DFT results

According to MACE-MPA-0 (machine-learned potential), ordered Hf0.5Ti0.5SiO4 in P3, No. 143 has a volume per atom of 20.6 Å3/atom.